Simulation summary

AgBS₂ in No. 12, on the lattice of AgBSe2; r2SCAN; lowest optical phonon frequency at Γ (imaginary shown as negative) 59.74 cm^-1
CuPtAg₄ in No. 12; LDA (remark: without LO-TO splitting); highest-frequency Γ mode without LO–TO splitting 226 cm^-1
ordered Cd₀.₈Hg₀.₂Se in No. 160; r2SCAN+D4 (remark: doubtful: it includes the strain energy of another functional's geometry); formation energy per atom -0.63 eV/atom
Ca2Sb2O7 in C2/m; HISS; calculated band gap 5.33 eV [lab value: Ca2Sb2O7 (Imma): band gap = 4.02 eV]